| compound | symmetry | case | theory | remark | result |
|---|---|---|---|---|---|
| Mn2CuS4 | Fd-3m | - | r2SCAN | - | density 4.14 g/cc; energy relative to the most stable decomposition products -42 meV per atom; cohesive energy 3.96 eV atom⁻¹; electronic DOS g(EF) 0.37 per eV per atom |
| ZnSb2 | I4_122 | - | r²SCAN+rVV10 | - | formation energy per atom 0.0 eV atom⁻¹ |
| CdAlSbTe | R3m | temperature: 600, bands: hse06, doping: 20 | Boltzmann transport at a constant relaxation time (r²SCAN's bands fitted to HSE06's, with spin-orbit coupling) | - | Seebeck coefficient at 600 K and a hole concentration of 10²⁰ cm⁻³ in the constant relaxation time approximation 161 μV/K; hole conductivity effective mass m*c (p = 10²⁰ cm⁻³, T = 600 K) 0.53 m_e; Fermi surface complexity factor at 600 K for a hole concentration of 10²⁰ cm⁻³ 1.6; power factor S²σ at optimal hole doping at 600 K for a relaxation time of 10 fs 15.6 μW/(cm K²); p-type PF_max (best axis, 600 K, τ = 10 fs) 16.6 μW/(cm K²); peak σS² along the most favourable axis relative to σS² along the least favourable axis at equal p-type doping (600 K) 1.2 |
| La2Sr2O5 | C2/m | - | r2SCAN | the crystal is unstable | energy released on reaction with ice 1.40 eV per molecule |
| GaSm2LiO | P4/mmm | (211) face | r²SCAN+rVV10 | - | E_vac − EF 2.9 eV |
| ThB12 | Fm-3m | - | the Boltzmann equation for a metal (r²SCAN, scaled by Ziman's formula, with PBEsol's spin-orbit correction) | - | electron-phonon resistivity at 77 K in the Ziman approximation 0.243 uOhm cm |
| Sn2Sc2O7 | P2_1/c | (101) face | r2SCAN | - | surface energy σ 1.1 J m-2 |
| Gd2RhIr | Fm-3m | - | r2SCAN | - | density 12.35 g/cc; energy relative to the most stable decomposition products -3 meV per atom; cohesive energy 5.95 eV atom⁻¹; electronic DOS g(EF) 0.27 per eV per atom |
| AlGa2P3 | I-4m2 | (100) face | r2SCAN | - | ionization potential (IP) 5.7 eV |
| Cd2Na7 | P-3m1 | (11-20) face | r²SCAN+rVV10 | - | E_vac − EF 2.9 eV |
| Ca2SiS4 | Pnma | - | r2SCAN | - | formation energy per atom -1.8 eV atom⁻¹ |
| AlInCs2F6 | Fm-3m | - | HSE06 | - | formation energy per atom -3.0 eV atom⁻¹ |